First-principles data

Formula; System; Method; Remark; Initial-state O 1s binding energy relative to the average for oxygen in the defect-free film [eV]; Change in the atom's initial-state O 1s binding energy on introducing the defect [eV]
amorphous indium gallium zinc oxide with an atomic ratio of In:Ga:Zn = 3:2:1; "O atom (bonded to 1 In and 2 Ga; 2.15 Å from the defect) at interstitial H (charge +1; as a hydroxyl; nearest metals In at 2.5 Å, In at 2.5 Å, In at 2.6 Å, In at 3.1 Å and Ga at 3.3 Å)"; r²SCAN; "not checked against measurements; a learned potential made the glass; without the cell's charged background, about 0.2 eV higher per unit of positive charge; with the core hole its sign may differ"; 0.13; 0.10